{"compound": "Ga6PAs4Sb", "space_group": "Pmm2, orthorhombic", "system": "silicon on the arsenic site (site 3 of 4), 1 in 8", "method": "SCAN", "calculated max. energy gap near E_F [eV]": 0.492, "calculated gap between the highest occupied and lowest unoccupied levels [eV]": 0.000}
{"compound": "LiLa2FeO6", "space_group": "R-3, rhombohedral", "system": "germanium on the oxygen site, 1 in 24", "method": "DFT (r2SCAN)", "remark": "not the ground state; doubtful: two programs disagree under PBEsol", "calculated max. energy gap near E_F [eV]": 0.711}
{"compound": "Sr2SiCN4", "space_group": "C2/m, monoclinic", "system": "antimony on the silicon site, 1 in 4", "method": "DFT-LDA", "calculated max. energy gap near E_F [eV]": 1.054, "calculated gap between the highest occupied and lowest unoccupied levels [eV]": 0.136}
{"compound": "LiBi3O4At2", "space_group": "C2, monoclinic", "system": "chlorine on the oxygen site, 1 in 12", "method": "hybrid DFT (HSE06)", "calculated max. energy gap near E_F [eV]": 1.274, "calculated gap between the highest occupied and lowest unoccupied levels [eV]": 0.000}
{"compound": "Mg2HfTi3O10", "space_group": "Cm", "method": "N12-SX", "calculated max. energy gap near E_F [eV]": 4.697, "calculated gap between the highest occupied and lowest unoccupied levels [eV]": 4.697}
{"compound": "Ga4Al3N7", "space_group": "Cm, monoclinic", "system": "boron on the gallium site (site 4 of 4), 1 in 8", "method": "GAM", "calculated max. energy gap near E_F [eV]": 3.073, "calculated gap between the highest occupied and lowest unoccupied levels [eV]": 3.073}
{"compound": "Ba3CaTe4", "space_group": "P2/c, monoclinic", "system": "selenium on the tellurium site (next to 4 Ba and 2 Ca), 12.5% Se", "method": "HSE12s+SOC", "calculated max. energy gap near E_F [eV]": 1.998, "calculated gap between the highest occupied and lowest unoccupied levels [eV]": 1.998}
{"compound": "Sc3GaO6", "space_group": "R-3, rhombohedral", "system": "germanium on the gallium site (site 1 of 2), 1 in 4", "method": "hybrid DFT (HSE06)", "calculated max. energy gap near E_F [eV]": 6.031, "calculated gap between the highest occupied and lowest unoccupied levels [eV]": 0.000}
{"compound": "Be3Zn4Te7", "space_group": "R3m, rhombohedral", "method": "hybrid DFT (HSE06)", "calculated max. energy gap near E_F [eV]": 2.595, "calculated gap between the highest occupied and lowest unoccupied levels [eV]": 2.595}
{"compound": "SrCaTi2N4", "space_group": "P4mm", "system": "C substituting for N (site 3 of 3), 1 in 16", "method": "DFT (r2SCAN)", "calculated max. energy gap near E_F [eV]": 1.025, "calculated gap between the highest occupied and lowest unoccupied levels [eV]": 0.000}
{"compound": "Sc3Ga2Al3N8", "space_group": "P3m1", "system": "neutral Ga vacancy (site 1 of 2), 64-atom cell", "method": "HISS", "calculated max. energy gap near E_F [eV]": 1.746, "calculated gap between the highest occupied and lowest unoccupied levels [eV]": 1.746, "net spin magnetisation per cell [Bohr magnetons]": 3, "max. atomic spin moment m_s [Bohr magnetons]": 0.722}
{"compound": "Ba4PBiO", "space_group": "I4mm, tetragonal", "system": "antimony on the bismuth site, 1 in 5", "method": "DFT-LDA", "calculated max. energy gap near E_F [eV]": 0.781, "calculated gap between the highest occupied and lowest unoccupied levels [eV]": 0.781}
{"compound": "Mg2NiO4", "space_group": "Imma, orthorhombic", "system": "gold on the nickel site, 1 in 8", "method": "RS-DDH", "remark": "doubtful: the k-mesh, or the interpolation on it, may be too coarse", "calculated max. energy gap near E_F [eV]": 0.667, "calculated gap between the highest occupied and lowest unoccupied levels [eV]": 0.667}
{"compound": "Cd5ZnSe5Te", "space_group": "P1", "method": "hybrid DFT (HSE06)", "calculated max. energy gap near E_F [eV]": 1.552, "calculated gap between the highest occupied and lowest unoccupied levels [eV]": 1.552}
{"compound": "In2Ga3AlSb6", "space_group": "P-4m2, tetragonal", "method": "HISS", "calculated max. energy gap near E_F [eV]": 1.063, "calculated gap between the highest occupied and lowest unoccupied levels [eV]": 1.063}
{"compound": "CsB2TaO6", "space_group": "Pmn21, orthorhombic", "system": "gallium on the boron site, 25% Ga", "method": "hybrid DFT (HSE06)", "calculated max. energy gap near E_F [eV]": 4.789, "calculated gap between the highest occupied and lowest unoccupied levels [eV]": 4.789}